Calculated properties

α-cristobalite SiO2(101) with 4.9 single silanols per nm², reaction O-SnMe(NMe2)2* + O3 → O-Sn(NMe2)2(OOOMe)* (oxidant's insertion; following O-H* + SnMe(NMe2)3 → O-SnMe(NMe2)2* + HNMe2; the grafted Sn is bonded to one O of the surface), 1.63 nm² cell by transition-state theory on HSE06-D3(BJ)//r2SCAN+rVV10 (remark: not checked against measurements; a spin crossing wasn't calculated; a structure isn't fully relaxed; its electronic state is in doubt; one determinant describes ozone poorly) => log10 of the number of barrier crossings per second per free site from the gas at 1 Torr, 100 °C -4.9, log10 of the number of barrier crossings per second per free site from the gas at 1 Torr, 200 °C -3.5, log10 of the number of barrier crossings per second per free site from the gas at 1 Torr, 300 °C -2.6, log10 of the number of barrier crossings per second per free site from the gas at 1 Torr, 400 °C -1.9
H/Ge(111) at a coverage of one H on every top-layer Ge atom, etch step (*Ge)GeH2(OH) + HCl(g) → *GeH + GeH2Cl(OH)(g) (HCl breaking the last Ge-Ge back bond), 1.25 nm² cell by transition-state theory on HSE06-D3(BJ)//r2SCAN+rVV10 with a ωB97M-V cluster correction (remark: r2SCAN+rVV10 missed its lab check on barriers) => decadic logarithm of the barrier-crossing frequency per vacant site in s⁻¹ from the gas at 1 Torr and 25 °C -21.4, decadic logarithm of the barrier-crossing frequency per vacant site in s⁻¹ from the gas at 1 Torr and 250 °C -11.1, decadic logarithm of the barrier-crossing frequency per vacant site in s⁻¹ from the gas at 1 Torr and 600 °C -5.5, log10(k/s⁻¹) for barrier crossing from the adsorbed state at 25 °C -17.6, log10(k/s⁻¹) for barrier crossing from the adsorbed state at 250 °C -4.9, log10(k/s⁻¹) for barrier crossing from the adsorbed state at 600 °C 1.9